DFT results

transition-state theory on r²SCAN+rVV10 predicts that the reaction O-H* + MoCl5 → O-MoCl4* + HCl at a full inhibitor layer of aniline (bound by aniline + OH* → C6H6N* + H2O; 4.5 per nm²) on amorphous Al2O3 film surface with an areal OH density of 7.2/nm² (in-plane cell area 1.11 nm², pressure of the gas 10 Pa) (remark: not checked against measurements; from a constrained structure, not a true saddle; one patch of a glass that a learned potential made; the slab has a lower form; with estimated vibrations) has a log₁₀ of the Arrhenius prefactor for the surface reaction starting from the adsorbed state, in s⁻¹, at 400 °C of 10.3 and a log10(k/s⁻¹) from the adsorbed state at 400 °C of -18.9.